First-principles data

| compound | symmetry | theory | result |
|---|---|---|---|
| CaCs₂Sn₄ | C2/c, no. 15 | r²SCAN | calculated density 4.21 g cm⁻³; formation energy ΔE_cp relative to the most competing phases 57 meV atom⁻¹; cohesive energy per atom 2.77 eV atom⁻¹ |
| H₈IrLi | I-4, no. 82 | r²SCAN+D4 | average volume per atom 8.7 Å^3/atom |